rhombohedral La2Cu15Al2 in #166
functional: DFT (r2SCAN)
absolute value of the nuclear quadrupole coupling constant of aluminum: 3.31 MHz
maximum aluminum nuclear quadrupole resonance (NQR) frequency: 0.994 MHz